DFT results

When SnBr2 in P-3m1 is calculated with DFT-LDA, the computed energy gap is 1.52 eV. In the lab, SnBr2 (Pnma) shows a band gap of 3.4 eV.